crystal & space group & system & theory & surface formation energy [J/m²] \\
\hline
GaSc$_{2}$N$_{3}$ & P-3m1 & (10-10) slab, 5.4 Å film & PBEsol & 2.2 \\